With r2SCAN+rVV10 on rev-vdW-DF2 geometries, we obtain for an ordered monolayer of the thiol C12H10S (R-SH → RS* + ½ H2, R = biphenyl-4-yl) on bare Cu(111) surface (5.21 molecules per nm², 2 per cell) (remark: not checked against measurements; without the metal adatoms that real thiolates bind) a per-molecule reaction energy ΔE_r (from the uncoated surface and gaseous reactant, ΔE_r < 0 favorable) of -1.56 eV.